Calculated properties

## orthorhombic CdHg$_3$SSe$_3$ in Amm2
PBEsol results
shear modulus (Hill average): 14.43 GPa
Young's modulus (Hill average): 39.71 GPa
highest zone-centre vibration of the computed cell: 239.7 cm⁻¹
energy of mixing from Cd4SSe3 and Hg4SSe3 in the Amm2 structure: -0.854 meV/atom
Poisson's ratio (Hill average): 0.377
longitudinal speed of sound in a polycrystal: 3.156 km/s

## cubic Ti$_3$Mn$_5$ in Im-3m
MACE-MPA-0 (machine-learned potential) results
shear modulus (Hill average): 71.48 GPa
Young's modulus (Hill average): 187.7 GPa
elastic constant C11: 283.7 GPa
elastic constant C12: 108.9 GPa
elastic constant C44: 62.47 GPa
highest zone-centre vibration of the computed cell: 270.5 cm⁻¹

## orthorhombic Ca$_2$SiSe$_4$ in Cmmm
PET-OMat-S (machine-learned potential) results
shear modulus (Hill average): 23.79 GPa
Young's modulus (Hill average): 59.30 GPa
Poisson's ratio (Hill average): 0.246
longitudinal speed of sound in a polycrystal: 4.416 km/s
transverse speed of sound in a polycrystal: 2.562 km/s
elastic Debye temperature: 279.5 K

## trigonal Ag$_2$Ti$_2$HfS$_6$ in P-31m
MACE-MPA-0 (machine-learned potential) results
shear modulus (Hill average): 13.45 GPa
Young's modulus (Hill average): 37.91 GPa
elastic constant C11: 111.3 GPa
elastic constant C12: 40.67 GPa
elastic constant C13: 53.10 GPa
elastic constant C33: 110.9 GPa

## triclinic Cu$_4$Cd$_2$SiGeSe$_4$Te$_4$ in P1
PET-MAD-S 1.6 (machine-learned potential) results
shear modulus (Hill average): 21.61 GPa
Young's modulus (Hill average): 57.37 GPa
highest zone-centre vibration of the computed cell: 372.9 cm⁻¹
energy of mixing from Cu2CdSiSe2Te2 and Cu2CdGeSe2Te2 in the C2 structure: 0.836 meV/atom
Poisson's ratio (Hill average): 0.328
longitudinal speed of sound in a polycrystal: 3.832 km/s

## monoclinic NaZnCdInS$_4$ in Cm
r²SCAN results
shear modulus (Hill average): 14.19 GPa
Young's modulus (Hill average): 38.75 GPa
highest zone-centre vibration of the computed cell: 335.9 cm⁻¹
energy of mixing from NaCd2InS4 and NaZn2InS4 in the Cm structure: 1.923 meV/atom
Poisson's ratio (Hill average): 0.366
longitudinal speed of sound in a polycrystal: 4.192 km/s

## monoclinic YInI$_6$ in C2
rVV10 results
shear modulus (Hill average): 7.15 GPa
Young's modulus (Hill average): 18.37 GPa
Poisson's ratio (Hill average): 0.285

## α-magnesium sesquicarbide
r²SCAN results
shear modulus (Hill average): 49.50 GPa
Young's modulus (Hill average): 126.8 GPa
Poisson's ratio (Hill average): 0.280
longitudinal speed of sound in a polycrystal: 8.501 km/s
transverse speed of sound in a polycrystal: 4.697 km/s
elastic Debye temperature: 670.9 K

## CaMg2Hf9N3 in P-3m1
SevenNet-0 (machine-learned potential) results
shear modulus (Hill average): 64.01 GPa
Young's modulus (Hill average): 168.3 GPa
highest zone-centre vibration of the computed cell: 537.3 cm⁻¹
energy of mixing from MgHf3N and CaHf3N in the Pm-3m structure: 9.193 meV/atom
Poisson's ratio (Hill average): 0.314
longitudinal speed of sound in a polycrystal: 4.812 km/s

## TiRh3In2 in Cmmm
MACE-MPA-0 (machine-learned potential) results
shear modulus (Hill average): 42.04 GPa
Young's modulus (Hill average): 114.8 GPa
Poisson's ratio (Hill average): 0.365
longitudinal speed of sound in a polycrystal: 4.488 km/s
transverse speed of sound in a polycrystal: 2.067 km/s
elastic Debye temperature: 272.4 K

## tetragonal Sr$_2$CuSi$_2$O$_7$ in P-42$_1$m
HSE06 results
shear modulus (Hill average): 44.31 GPa
Young's modulus (Hill average): 115.0 GPa
elastic constant C11: 172.7 GPa
elastic constant C12: 77.15 GPa
elastic constant C13: 55.42 GPa
elastic constant C33: 138.8 GPa

## Pd2In in C2/m
PET-OMAD-S (machine-learned potential) results
shear modulus (Hill average): 48.05 GPa
Young's modulus (Hill average): 130.0 GPa
Poisson's ratio (Hill average): 0.353
longitudinal speed of sound in a polycrystal: 4.338 km/s
transverse speed of sound in a polycrystal: 2.069 km/s
elastic Debye temperature: 274.1 K

## CuZnOS in P3m1
MACE-MPA-0 (machine-learned potential) results
shear modulus (Hill average): 23.78 GPa
Young's modulus (Hill average): 64.26 GPa
elastic constant C11: 103.0 GPa
elastic constant C12: 57.70 GPa
elastic constant C13: 50.75 GPa
elastic constant C33: 124.3 GPa

## MoCo3Si5 in P3m1
MACE-MPA-0 (machine-learned potential) results
shear modulus (Hill average): 67.59 GPa
Young's modulus (Hill average): 180.5 GPa
elastic constant C11: 278.3 GPa
elastic constant C12: 130.2 GPa
elastic constant C13: 133.7 GPa
elastic constant C33: 292.1 GPa

## rhombohedral Sc$_4$RuCu$_2$Ga in R-3m
PET-OMAD-S (machine-learned potential) results
shear modulus (Hill average): 40.04 GPa
Young's modulus (Hill average): 105.8 GPa
elastic constant C11: 159.4 GPa
elastic constant C12: 77.51 GPa
elastic constant C13: 58.32 GPa
elastic constant C33: 183.2 GPa

## tetragonal Nb$_5$Mo$_4$Co in P4/mmm
PET-OMat-S (machine-learned potential) results
shear modulus (Hill average): 58.24 GPa
Young's modulus (Hill average): 159.6 GPa
elastic constant C11: 321.7 GPa
elastic constant C12: 149.6 GPa
elastic constant C13: 140.8 GPa
elastic constant C33: 333.8 GPa

## Nb2RuAl3 in P63/mmc
MACE-MPA-0 (machine-learned potential) results
shear modulus (Hill average): 70.77 GPa
Young's modulus (Hill average): 182.1 GPa
elastic constant C11: 229.0 GPa
elastic constant C12: 88.73 GPa
elastic constant C13: 102.2 GPa
elastic constant C33: 238.9 GPa

## orthorhombic FeCoNi$_5$Pt in Immm
EAM (force field) results
shear modulus (Hill average): 70.72 GPa
Young's modulus (Hill average): 188.8 GPa
highest zone-centre vibration of the computed cell: 305.9 cm⁻¹
energy of mixing from FeCoPt6 and FeCoNi6 in the Fm-3m structure: -35.99 meV/atom
Poisson's ratio (Hill average): 0.335
longitudinal speed of sound in a polycrystal: 5.044 km/s

## hexagonal Ag$_2$PdSn in P-6m2
PET-OMAD-S (machine-learned potential) results
shear modulus (Hill average): 17.45 GPa
Young's modulus (Hill average): 49.43 GPa
elastic constant C11: 127.8 GPa
elastic constant C12: 93.72 GPa
elastic constant C13: 75.20 GPa
elastic constant C33: 144.8 GPa

## tetragonal Rh$_2$ZnPdBi$_8$ in I4/mmm
PET-OMat-S (machine-learned potential) results
shear modulus (Hill average): 18.75 GPa
Young's modulus (Hill average): 51.26 GPa
highest zone-centre vibration of the computed cell: 124.7 cm⁻¹
energy of mixing from RhPdBi4 and RhZnBi4 in the P4/mmm structure: -5.369 meV/atom
Poisson's ratio (Hill average): 0.366
longitudinal speed of sound in a polycrystal: 2.897 km/s

## monoclinic K$_2$InGaS$_4$ in Pc
MACE-MPA-0 (machine-learned potential) results
shear modulus (Hill average): 13.56 GPa
Young's modulus (Hill average): 34.64 GPa
highest zone-centre vibration of the computed cell: 360.0 cm⁻¹
energy of mixing from KInS2 and KGaS2 in the Pna21 structure: -1.138 meV/atom
Poisson's ratio (Hill average): 0.278
longitudinal speed of sound in a polycrystal: 3.914 km/s

## K2CeAg2S4 in No. 12
PET-OMat-S (machine-learned potential) results
shear modulus (Hill average): 16.86 GPa
Young's modulus (Hill average): 43.43 GPa
highest zone-centre vibration of the computed cell: 263.3 cm⁻¹
Poisson's ratio (Hill average): 0.288
longitudinal speed of sound in a polycrystal: 3.699 km/s
transverse speed of sound in a polycrystal: 2.020 km/s

## monoclinic Nb$_3$WMo$_6$ in P2$_1$/m
PET-OMAD-S (machine-learned potential) results
shear modulus (Hill average): 79.97 GPa
Young's modulus (Hill average): 214.8 GPa
Poisson's ratio (Hill average): 0.343
longitudinal speed of sound in a polycrystal: 5.563 km/s
transverse speed of sound in a polycrystal: 2.719 km/s
elastic Debye temperature: 361.3 K

## monoclinic BeHg$_2$ZnSeTe$_3$ in Pm
r²SCAN results
shear modulus (Hill average): 20.54 GPa
Young's modulus (Hill average): 53.94 GPa
highest zone-centre vibration of the computed cell: 480.6 cm⁻¹
energy of mixing from Hg3ZnSeTe3 and Be3ZnSeTe3 in the Pmm2 structure: 12.11 meV/atom
Poisson's ratio (Hill average): 0.313
longitudinal speed of sound in a polycrystal: 3.326 km/s

## triclinic RbNbI$_2$Cl$_4$ in P-1
PBEsol results
shear modulus (Hill average): 3.61 GPa
Young's modulus (Hill average): 9.40 GPa
highest zone-centre vibration of the computed cell: 332.7 cm⁻¹
Poisson's ratio (Hill average): 0.301
longitudinal speed of sound in a polycrystal: 1.871 km/s
transverse speed of sound in a polycrystal: 0.998 km/s

## orthorhombic Zr$_3$Pt$_3$AlGa$_2$ in Amm2
PET-OMAD-S (machine-learned potential) results
shear modulus (Hill average): 57.02 GPa
Young's modulus (Hill average): 152.3 GPa
highest zone-centre vibration of the computed cell: 311.3 cm⁻¹
Poisson's ratio (Hill average): 0.336
longitudinal speed of sound in a polycrystal: 4.591 km/s
transverse speed of sound in a polycrystal: 2.283 km/s

## hexagonal TaCrAlC in P6$_3$mc
PET-OMat-S (machine-learned potential) results
shear modulus (Hill average): 106.9 GPa
Young's modulus (Hill average): 262.2 GPa
elastic constant C11: 296.8 GPa
elastic constant C12: 85.21 GPa
elastic constant C13: 103.5 GPa
elastic constant C33: 257.1 GPa

## tetragonal silver lanthanum molybdate in I-4
PET-OMat-S (machine-learned potential) results
shear modulus (Hill average): 22.34 GPa
Young's modulus (Hill average): 60.59 GPa
elastic constant C11: 106.5 GPa
elastic constant C12: 58.90 GPa
elastic constant C13: 50.75 GPa
elastic constant C33: 98.58 GPa

## CsTiTeSe in Cc
SevenNet-0 (machine-learned potential) results
shear modulus (Hill average): 3.19 GPa
Young's modulus (Hill average): 8.73 GPa
highest zone-centre vibration of the computed cell: 280.2 cm⁻¹
energy of mixing from CsTiTe2 and CsTiSe2 in the C2/c structure: 7.261 meV/atom
Poisson's ratio (Hill average): 0.369
longitudinal speed of sound in a polycrystal: 1.964 km/s

## monoclinic InCu$_7$O$_4$ in C2/m
PBEsol results
shear modulus (Hill average): 6.79 GPa
Young's modulus (Hill average): 19.86 GPa
Poisson's ratio (Hill average): 0.463

## orthorhombic Ni$_5$PdSi$_3$ in Amm2
MACE-MPA-0 (machine-learned potential) results
shear modulus (Hill average): 58.76 GPa
Young's modulus (Hill average): 159.5 GPa
highest zone-centre vibration of the computed cell: 403.1 cm⁻¹
Poisson's ratio (Hill average): 0.357
longitudinal speed of sound in a polycrystal: 5.865 km/s
transverse speed of sound in a polycrystal: 2.765 km/s

## orthorhombic Ti$_2$Ni$_3$Si$_4$ in Cmce
PET-OMat-S (machine-learned potential) results
shear modulus (Hill average): 76.85 GPa
Young's modulus (Hill average): 201.3 GPa
Poisson's ratio (Hill average): 0.310
longitudinal speed of sound in a polycrystal: 7.064 km/s
transverse speed of sound in a polycrystal: 3.709 km/s
elastic Debye temperature: 529.5 K